Relaxed structures from a DFT study of Zr on Si's site at the 90° Shockley partial in Si (Fd-3m)

They can include metastable forms and reference structures, such as a clean host or a free molecule. Learned potentials proposed many of the starting structures, and made any amorphous part.

The defect in the dipole's cell (Si575Zr, charge -2, net moment 0.1 μB), relaxed in r2SCAN:
576
Lattice="18.8602 -18.9094 0.0129 21.0645 18.9094 -0.0214 0 0 15.3992" pbc="T T T"
Si 19.633 -16.15 0.016
Si 21.821 -15.346 0.019
Si 15.048 -13.02 0.009
Si 21.734 -12.988 0.014
Si 17.272 -12.216 0.015
Si 23.919 -12.156 0.013
Si 10.542 -9.873 0.017
Si 17.252 -9.849 0.012
Si 23.899 -9.814 0.01
Si 19.479 -9.057 0.012
Si 19.516 -6.697 0.013
Si 26.134 -6.687 0.003
Si 8.262 -5.88 0.009
Si 15.066 -5.903 0.007
Si 21.743 -5.9 0.011
Si 28.35 -5.924 0.025
Si 28.411 -3.579 0.043
Si 15.171 -3.539 0.007
Si 21.855 -3.543 0.013
Si 3.679 -2.753 0.017
Si 17.442 -2.762 0.008
Si 24.088 -2.745 0.005
Si 17.748 -0.416 0.016
Si 24.372 -0.395 0.006
Si 1.082 0.397 0.025
Si 19.982 0.396 0.002
Si 20.267 2.743 0.011
Si 26.979 2.708 -0.004
Si 33.963 2.654 -0.003
Si 7.339 2.793 0.002
Si 13.749 2.886 0.018
Si 22.511 3.547 0.013
Si 29.285 3.462 0.034
Si 36.179 3.518 -0.006
Si 15.961 3.592 0.009
Si 29.334 5.849 0.037
Si 16.021 5.928 0.007
Si 22.622 5.904 0.007
Si 31.592 6.633 0
Si 18.232 6.7 0.003
Si 24.861 6.687 0.011
Si 18.253 9.046 0.001
Si 24.894 9.053 0.004
Si 13.852 9.818 0.018
Si 20.459 9.847 -0.003
Si 27.127 9.84 0.011
Si 13.828 12.15 0.042
Si 20.424 12.202 -0.008
Si 27.104 12.213 -0.001
Si 22.631 12.997 -0.008
Si 22.536 15.356 -0.011
Si 18.104 16.136 -0.019
Si 30.604 -2.771 0.081
Si 3.347 -0.394 0.08
Si 7.63 0.43 0.072
Si 13.353 0.603 0.265
Si 31.308 -0.606 0.916
Si 11.139 0.613 1.258
Si 11.724 -3.429 1.807
Si 33.484 -0.64 1.773
Si 10.58 2.865 1.761
Si 16.305 -16.154 1.929
Si 18.508 -15.351 1.939
Si 18.413 -12.993 1.936
Si 25.023 -12.955 1.923
Si 13.884 -12.267 1.935
Si 20.621 -12.199 1.936
Si 13.886 -9.873 1.928
Si 20.592 -9.843 1.934
Si 27.188 -9.814 1.907
Si 16.125 -9.07 1.939
Si 29.408 -9.093 1.925
Si 9.427 -9.039 1.942
Si 22.801 -9.04 1.936
Si 29.408 -6.773 1.932
Si 16.163 -6.694 1.942
Si 22.832 -6.689 1.935
Si 9.436 -6.637 1.93
Si 18.409 -5.912 1.94
Si 25.047 -5.904 1.928
Si 11.686 -5.827 1.87
Si 25.138 -3.551 1.932
Si 4.836 -3.528 1.946
Si 18.518 -3.55 1.944
Si 33.788 -2.944 1.935
Si 20.766 -2.752 1.937
Si 14.059 -2.708 1.911
Si 21.016 -0.399 1.943
Si 27.592 -0.421 1.914
Si 23.264 0.404 1.917
Si 37.69 0.395 1.884
Si 16.977 2.742 1.937
Si 23.607 2.748 1.937
Si 4.072 2.764 1.933
Si 32.713 3.362 1.921
Si 19.199 3.539 1.937
Si 25.893 3.511 1.938
Si 6.224 3.611 1.906
Si 12.716 3.723 1.922
Si 32.709 5.783 1.919
Si 19.305 5.893 1.929
Si 25.978 5.884 1.935
Si 12.737 6.031 1.929
Si 14.955 6.727 1.931
Si 21.525 6.698 1.93
Si 8.341 6.772 1.862
Si 28.259 9.048 1.941
Si 14.958 9.054 1.936
Si 21.56 9.057 1.925
Si 17.159 9.834 1.925
Si 23.782 9.852 1.926
Si 17.123 12.176 1.919
Si 23.757 12.216 1.921
Si 19.311 12.987 1.916
Si 25.98 13.017 1.924
Si 19.214 15.338 1.905
Si 21.397 16.146 1.91
Si 21.068 18.504 1.912
Si 31.594 -5.984 1.992
Si 31.577 -3.643 2.031
Si 27.356 -2.78 1.959
Si 7.061 -2.702 1.956
Si 14.537 -0.382 2.011
Si 4.478 0.418 2
Si 16.755 0.39 1.965
Si 30.361 2.632 2.01
Si 28.233 6.658 1.966
Si 6.791 -0.336 2.108
Si 29.795 0.321 2.379
Si 11.241 -0.345 3.467
Si 34.355 0.347 3.729
Si 9.468 3.684 3.696
Si 26.087 -9.066 3.84
Si 12.772 -9.037 3.845
Si 12.792 -6.638 3.825
Si 10.664 -2.65 3.755
Si 24.291 -0.398 3.849
Si 36.629 -0.416 3.801
Si 1.09 0.405 3.84
Si 26.515 0.368 3.82
Si 33.987 2.703 3.823
Si 13.691 2.775 3.829
Si 36.207 3.531 3.831
Si 9.449 6.008 3.764
Si 18.245 9.026 3.845
Si 24.908 9.072 3.849
Si 20.449 9.836 3.848
Si 20.418 12.193 3.841
Si 27.145 12.267 3.847
Si 22.622 12.99 3.842
Si 22.523 15.347 3.835
Si 18.122 16.138 3.836
Si 19.636 -16.146 3.865
Si 21.824 -15.342 3.869
Si 15.06 -13.013 3.855
Si 21.728 -12.991 3.862
Si 17.282 -12.215 3.86
Si 23.921 -12.192 3.858
Si 10.544 -9.874 3.86
Si 17.258 -9.851 3.859
Si 23.887 -9.848 3.857
Si 19.483 -9.061 3.86
Si 19.518 -6.701 3.86
Si 26.092 -6.737 3.852
Si 28.308 -6.034 3.851
Si 15.052 -5.877 3.865
Si 21.742 -5.902 3.86
Si 8.324 -5.799 3.863
Si 28.328 -3.725 3.863
Si 34.842 -3.647 3.884
Si 15.129 -3.502 3.873
Si 21.846 -3.547 3.859
Si 8.314 -3.385 3.855
Si 3.656 -2.757 3.86
Si 17.419 -2.751 3.872
Si 24.072 -2.754 3.856
Si 3.326 -0.399 3.866
Si 17.715 -0.403 3.935
Si 13.44 0.418 3.904
Si 19.973 0.395 3.896
Si 20.272 2.744 3.863
Si 26.978 2.702 3.886
Si 7.293 2.895 3.858
Si 15.911 3.537 3.856
Si 22.514 3.549 3.858
Si 29.347 5.83 3.907
Si 16.002 5.886 3.851
Si 22.627 5.91 3.855
Si 31.601 6.631 3.85
Si 18.215 6.676 3.852
Si 24.868 6.699 3.852
Si 11.645 6.768 3.851
Si 11.641 9.087 3.855
Si 13.859 9.813 3.861
Si 27.144 9.879 3.855
Si 13.843 12.139 3.878
Si 16.034 12.928 3.862
Si 30.464 -2.859 3.987
Si 29.312 3.43 3.959
Si 7.703 0.605 4.125
Si 29.864 -0.626 4.563
Si 9.908 0.606 5.124
Si 27.676 -0.608 5.588
Si 10.446 2.85 5.628
Si 11.715 -3.438 5.74
Si 33.453 -0.44 5.706
Si 37.723 0.398 5.726
Si 8.354 6.749 5.715
Si 16.295 -16.156 5.787
Si 18.502 -15.357 5.793
Si 18.407 -12.998 5.79
Si 25.019 -12.943 5.797
Si 13.935 -12.211 5.782
Si 20.616 -12.207 5.79
Si 20.583 -9.852 5.788
Si 13.911 -9.835 5.77
Si 27.193 -9.827 5.76
Si 16.145 -9.053 5.783
Si 22.791 -9.058 5.782
Si 29.401 -9.068 5.79
Si 9.428 -9.045 5.786
Si 16.179 -6.686 5.781
Si 22.813 -6.711 5.786
Si 29.399 -6.746 5.795
Si 9.435 -6.645 5.784
Si 31.609 -6.017 5.815
Si 18.422 -5.909 5.785
Si 25.024 -5.94 5.779
Si 11.682 -5.835 5.763
Si 31.585 -3.694 5.843
Si 18.532 -3.552 5.786
Si 25.084 -3.604 5.787
Si 4.817 -3.537 5.778
Si 27.294 -2.898 5.775
Si 20.78 -2.751 5.788
Si 33.714 -2.809 5.767
Si 7.029 -2.703 5.77
Si 14.022 -2.702 5.823
Si 21.062 -0.403 5.803
Si 4.309 0.41 5.823
Si 23.295 0.408 5.793
Si 16.961 2.739 5.788
Si 4.071 2.774 5.784
Si 23.598 2.757 5.787
Si 19.192 3.533 5.784
Si 25.867 3.535 5.786
Si 32.856 3.505 5.781
Si 6.23 3.631 5.801
Si 12.662 3.576 5.756
Si 12.705 5.922 5.761
Si 19.3 5.89 5.779
Si 25.969 5.901 5.781
Si 32.779 5.879 5.771
Si 14.923 6.673 5.772
Si 21.522 6.692 5.778
Si 28.222 6.679 5.797
Si 14.948 9.008 5.772
Si 21.556 9.051 5.773
Si 28.254 9.062 5.78
Si 17.154 9.796 5.773
Si 23.778 9.845 5.772
Si 17.135 12.135 5.769
Si 23.75 12.209 5.767
Si 19.314 12.981 5.766
Si 25.968 13.011 5.765
Si 19.231 15.338 5.76
Si 21.413 16.147 5.765
Si 21.118 18.512 5.755
Si 6.522 -0.37 5.884
Si 16.593 0.399 5.861
Si 30.63 2.685 5.862
Si 14.272 -0.342 5.954
Si 31.272 0.377 6.087
Si 9.814 -0.372 7.311
Si 10.414 -2.68 7.597
Si 26.75 0.343 7.594
Si 34.504 0.352 7.629
Si 9.464 3.674 7.588
Si 9.44 5.997 7.642
Si 19.631 -16.149 7.723
Si 21.821 -15.347 7.722
Si 15.063 -13.004 7.715
Si 21.732 -12.99 7.716
Si 17.284 -12.207 7.718
Si 23.918 -12.159 7.714
Si 10.547 -9.864 7.714
Si 17.257 -9.841 7.714
Si 23.896 -9.817 7.711
Si 12.782 -9.055 7.697
Si 19.483 -9.053 7.714
Si 26.104 -9.035 7.687
Si 12.815 -6.67 7.676
Si 19.518 -6.693 7.716
Si 26.128 -6.695 7.703
Si 8.261 -5.877 7.707
Si 15.07 -5.9 7.708
Si 21.746 -5.898 7.714
Si 28.344 -5.936 7.72
Si 28.392 -3.592 7.725
Si 34.827 -3.645 7.664
Si 8.189 -3.505 7.698
Si 15.174 -3.536 7.71
Si 21.854 -3.54 7.719
Si 3.681 -2.751 7.722
Si 17.446 -2.76 7.713
Si 24.089 -2.746 7.713
Si 17.756 -0.413 7.726
Si 24.44 -0.401 7.666
Si 36.72 -0.416 7.668
Si 1.079 0.398 7.746
Si 19.996 0.394 7.718
Si 20.267 2.743 7.712
Si 27.015 2.705 7.673
Si 34.005 2.694 7.713
Si 7.337 2.792 7.702
Si 13.747 2.885 7.718
Si 29.324 3.449 7.717
Si 22.509 3.547 7.711
Si 36.214 3.539 7.705
Si 15.958 3.594 7.709
Si 29.353 5.846 7.703
Si 16.019 5.929 7.705
Si 22.619 5.905 7.705
Si 31.604 6.644 7.695
Si 11.645 6.736 7.682
Si 18.231 6.697 7.705
Si 24.858 6.689 7.705
Si 18.254 9.041 7.703
Si 11.643 9.06 7.688
Si 24.892 9.056 7.7
Si 13.864 9.781 7.696
Si 20.458 9.847 7.698
Si 27.12 9.857 7.698
Si 13.853 12.1 7.702
Si 20.425 12.202 7.695
Si 27.1 12.225 7.692
Si 16.033 12.926 7.676
Si 22.632 12.999 7.695
Si 22.539 15.357 7.695
Si 18.117 16.129 7.677
Si 30.614 -2.882 7.802
Si 3.345 -0.393 7.79
Si 7.628 0.429 7.772
Si 13.351 0.603 7.967
Si 31.174 -0.626 8.214
Si 11.137 0.613 8.958
Si 33.309 -0.625 9.387
Si 11.724 -3.427 9.507
Si 10.579 2.864 9.461
Si 16.303 -16.158 9.65
Si 18.506 -15.351 9.648
Si 18.412 -12.994 9.642
Si 25.021 -12.957 9.625
Si 13.888 -12.26 9.638
Si 20.621 -12.198 9.639
Si 13.889 -9.867 9.63
Si 20.595 -9.841 9.636
Si 27.184 -9.819 9.608
Si 16.128 -9.066 9.641
Si 29.4 -9.096 9.627
Si 9.429 -9.035 9.638
Si 22.804 -9.036 9.638
Si 29.4 -6.775 9.634
Si 16.168 -6.69 9.644
Si 22.839 -6.684 9.638
Si 9.437 -6.633 9.628
Si 18.414 -5.908 9.643
Si 25.056 -5.897 9.63
Si 11.687 -5.824 9.569
Si 4.836 -3.529 9.649
Si 18.526 -3.545 9.649
Si 25.155 -3.543 9.638
Si 33.768 -2.916 9.603
Si 14.06 -2.706 9.612
Si 20.778 -2.748 9.645
Si 21.076 -0.399 9.642
Si 27.63 -0.42 9.626
Si 23.355 0.394 9.616
Si 37.672 0.388 9.639
Si 16.975 2.747 9.639
Si 23.62 2.747 9.624
Si 4.071 2.763 9.636
Si 32.723 3.379 9.629
Si 19.2 3.54 9.638
Si 25.901 3.505 9.617
Si 6.223 3.61 9.607
Si 12.715 3.723 9.623
Si 32.713 5.797 9.619
Si 19.304 5.893 9.631
Si 25.982 5.883 9.618
Si 12.737 6.031 9.63
Si 14.955 6.725 9.632
Si 21.525 6.698 9.63
Si 28.227 6.685 9.62
Si 8.339 6.767 9.563
Si 14.959 9.051 9.636
Si 21.559 9.057 9.626
Si 28.255 9.067 9.616
Si 17.158 9.833 9.623
Si 23.782 9.852 9.625
Si 17.122 12.174 9.618
Si 23.757 12.215 9.622
Si 19.309 12.986 9.619
Si 25.98 13.016 9.625
Si 19.21 15.337 9.612
Si 21.394 16.145 9.616
Si 21.057 18.502 9.637
Si 31.624 -6.111 9.655
Si 31.64 -3.817 9.661
Si 27.378 -2.774 9.655
Si 7.061 -2.703 9.657
Si 14.537 -0.38 9.711
Si 4.48 0.417 9.706
Si 16.754 0.395 9.667
Si 30.373 2.671 9.692
Si 6.793 -0.337 9.809
Si 29.845 0.351 9.795
Si 11.24 -0.345 11.166
Si 9.469 3.683 11.396
Si 12.772 -9.032 11.546
Si 26.098 -9.047 11.541
Si 12.793 -6.635 11.524
Si 10.663 -2.651 11.455
Si 36.505 -0.427 11.511
Si 34.145 0.265 11.478
Si 1.093 0.404 11.55
Si 33.936 2.653 11.541
Si 13.691 2.776 11.529
Si 36.166 3.503 11.54
Si 22.631 5.906 11.55
Si 9.449 6.007 11.465
Si 31.597 6.639 11.547
Si 24.874 6.693 11.545
Si 18.242 9.028 11.546
Si 24.911 9.067 11.545
Si 20.448 9.836 11.55
Si 20.414 12.192 11.544
Si 27.147 12.259 11.545
Si 16.023 12.937 11.549
Si 22.62 12.988 11.544
Si 22.518 15.344 11.539
Si 18.102 16.142 11.534
Si 19.638 -16.146 11.571
Si 21.825 -15.339 11.572
Si 15.042 -13.033 11.56
Si 21.732 -12.987 11.564
Si 17.269 -12.226 11.563
Si 23.925 -12.184 11.559
Si 10.546 -9.869 11.56
Si 17.255 -9.858 11.561
Si 23.897 -9.836 11.558
Si 19.482 -9.062 11.561
Si 19.524 -6.7 11.561
Si 26.117 -6.711 11.554
Si 28.331 -5.978 11.557
Si 15.053 -5.875 11.566
Si 21.751 -5.895 11.562
Si 8.324 -5.802 11.563
Si 28.391 -3.649 11.571
Si 34.82 -3.635 11.566
Si 15.131 -3.5 11.573
Si 21.869 -3.539 11.564
Si 8.315 -3.387 11.555
Si 30.615 -2.981 11.57
Si 3.654 -2.762 11.563
Si 17.421 -2.748 11.571
Si 24.103 -2.739 11.565
Si 3.328 -0.403 11.571
Si 17.729 -0.401 11.628
Si 24.391 -0.388 11.571
Si 13.438 0.419 11.603
Si 19.995 0.394 11.584
Si 26.651 0.372 11.596
Si 20.279 2.744 11.56
Si 26.975 2.727 11.574
Si 7.294 2.894 11.558
Si 15.91 3.544 11.559
Si 22.524 3.544 11.551
Si 29.257 3.537 11.585
Si 15.999 5.895 11.557
Si 29.324 5.898 11.557
Si 18.214 6.679 11.552
Si 11.644 6.768 11.551
Si 11.639 9.088 11.556
Si 13.861 9.801 11.57
Si 27.148 9.87 11.55
Si 13.845 12.12 11.593
Si 30.614 -0.683 11.727
Si 7.707 0.604 11.825
Si 9.911 0.606 12.826
Si 10.448 2.85 13.328
Si 11.714 -3.439 13.44
Si 33.08 -0.533 13.446
Si 37.679 0.382 13.405
Si 8.354 6.75 13.414
Si 21.09 18.508 13.446
Si 16.28 -16.168 13.484
Si 18.49 -15.362 13.492
Si 18.404 -13.002 13.49
Si 25.02 -12.942 13.497
Si 13.915 -12.22 13.481
Si 20.614 -12.205 13.489
Si 13.904 -9.842 13.469
Si 20.588 -9.847 13.487
Si 27.192 -9.826 13.46
Si 16.139 -9.057 13.482
Si 29.397 -9.064 13.489
Si 9.427 -9.048 13.488
Si 22.799 -9.045 13.482
Si 16.177 -6.689 13.479
Si 22.833 -6.695 13.486
Si 29.395 -6.742 13.497
Si 9.435 -6.648 13.485
Si 31.6 -6.016 13.528
Si 18.421 -5.91 13.483
Si 25.048 -5.908 13.48
Si 11.681 -5.835 13.463
Si 18.534 -3.552 13.483
Si 25.15 -3.565 13.486
Si 4.819 -3.546 13.478
Si 20.783 -2.75 13.484
Si 27.369 -2.809 13.497
Si 33.723 -2.817 13.469
Si 7.03 -2.706 13.47
Si 14.021 -2.702 13.521
Si 27.816 -0.514 13.451
Si 21.073 -0.402 13.495
Si 4.317 0.41 13.521
Si 23.309 0.406 13.485
Si 16.964 2.74 13.486
Si 4.075 2.775 13.483
Si 23.6 2.756 13.486
Si 30.492 2.852 13.466
Si 19.197 3.534 13.48
Si 25.865 3.54 13.487
Si 32.793 3.478 13.479
Si 6.232 3.632 13.501
Si 12.663 3.577 13.456
Si 12.705 5.923 13.462
Si 19.303 5.892 13.477
Si 25.968 5.903 13.482
Si 32.759 5.858 13.473
Si 14.921 6.684 13.483
Si 21.527 6.689 13.475
Si 28.221 6.674 13.5
Si 14.941 9.023 13.493
Si 21.559 9.049 13.472
Si 28.255 9.056 13.484
Si 17.149 9.804 13.472
Si 23.782 9.839 13.471
Si 17.124 12.144 13.464
Si 23.752 12.203 13.466
Si 19.305 12.984 13.466
Si 25.972 13.001 13.468
Si 19.212 15.34 13.459
Si 21.399 16.146 13.463
Si 31.603 -3.698 13.556
Si 6.527 -0.372 13.583
Si 14.273 -0.342 13.649
Si 16.594 0.4 13.55
Zr 30.4 0.281 14.044
Si 9.816 -0.373 15.012
Si 34.403 0.302 15.243
Si 10.414 -2.681 15.297
Si 36.658 -0.413 15.338
Si 26.647 0.352 15.324
Si 9.465 3.676 15.288
Si 9.441 5.999 15.341
Si 12.776 -9.06 15.397
Si 26.107 -9.029 15.385
Si 12.812 -6.675 15.375
Si 34.82 -3.657 15.37
Si 8.19 -3.507 15.398
Si 11.647 6.739 15.38
Si 11.643 9.062 15.386
Si 16.026 12.924 15.38
